Compound	Symmetry	System	Functional	Result	experiment
fluorite-type strontium chloride	#225	fluorite (C1) input geometry	PBEsol	density 3.196 g/cm3; mean NN distance 2.991 angstrom; a-axis length 6.907 angstrom; closest interatomic contact involving strontium 2.991 angstrom	density = 3.052 g/cm³ (cubic, 298 K), a = 6.977 Å (fluorite type)
Sr2AlNbO6	P4/mmm	-	r²SCAN	density 5.392 g/cm3; mean NN distance 2.084 angstrom; a-axis length 3.932 angstrom; unit-cell parameter c 7.792 angstrom; average Al-site bond length (6 nearest neighbors) 1.958 angstrom	-
GaSe	P63/mmc	started as wurtzite	PBE+D3(BJ)	density 5.029 g/cm3; mean NN distance 2.641 angstrom; a-axis length 4.575 angstrom; unit-cell parameter c 5.418 angstrom; closest interatomic contact involving gallium 2.641 angstrom	GaSe (phase not stated): density = 5.03 g/cm³ (298 K)
Pd₄GeGa	#187	-	PBEsol	density 10.86 g/cm3; mean NN distance 2.560 angstrom; a-axis length 4.277 angstrom; unit-cell parameter c 5.483 angstrom; average Ga-site bond length (3 nearest neighbors) 2.469 angstrom	-
CdGe₂Br₆	#164	-	rVV10	density 4.558 g/cm3; mean NN distance 2.851 angstrom; a-axis length 4.054 angstrom; unit-cell parameter c 18.87 angstrom; average Br-site bond length (3 nearest neighbors) 2.851 angstrom	-
intermetallic TiPdZn₂	#225	+2.4% [110] uniaxial strain	PBEsol	density 8.341 g/cm3; mean NN distance 2.630 angstrom; shortest bond length from Zn to its first coordination sphere 2.629 angstrom; largest Zn–ligand distance in the first coordination shell 2.656 angstrom; average transverse strain -0.794 %	-
galena (lead(II) sulfide)	-	+1% [110] uniaxial strain	PBEsol	density 7.704 g/cm3; mean NN distance 2.950 angstrom; shortest bond length from Pb to its first coordination sphere 2.950 angstrom; largest Pb–ligand distance in the first coordination shell 2.957 angstrom; average transverse strain -0.315 %	unstrained PbS (cubic, Fm-3m): density = 7.6 g/cm³ (298 K)
gallium telluride (GaTe)	#160	-	rev-vdW-DF2	density 5.345 g/cm3; mean NN distance 2.572 angstrom; a-axis length 4.109 angstrom; unit-cell parameter c 25.16 angstrom; closest interatomic contact involving gallium 2.450 angstrom	GaTe (monoclinic, C2/m): density = 5.44 g/cm³
YSiGeTaO₈	#119	-	r²SCAN	density 6.005 g/cm3; mean NN distance 1.770 angstrom; a-axis length 6.728 angstrom; unit-cell parameter c 6.091 angstrom; average Y-site bond length (4 nearest neighbors) 2.193 angstrom	-
wurtzite SiGe	P63mc	-	PBE	density 3.822 g/cm3; mean NN distance 2.418 angstrom; a-axis length 3.941 angstrom; unit-cell parameter c 6.507 angstrom; closest interatomic contact involving silicon 2.418 angstrom	-
InScSi₂O₇	#5	-	PBE	density 4.089 g/cm3; mean NN distance 1.728 angstrom; a-axis length 6.646 angstrom; b 8.661 angstrom; unit-cell parameter c 4.749 angstrom; interaxial angle β in the conventional cell 103.0 deg	-
fluorite-type cobalt disilicide	-	+1% equibiaxial strain in (001)	PBEsol	density 5.056 g/cm3; mean NN distance 2.307 angstrom; shortest bond length from Si to its first coordination sphere 2.307 angstrom; largest Si–ligand distance in the first coordination shell 2.307 angstrom; relative change in the (001) interplanar spacing -1.152 %	unstrained CoSi2 (cubic, Fm-3m): density = 4.9 g/cm³ (298 K)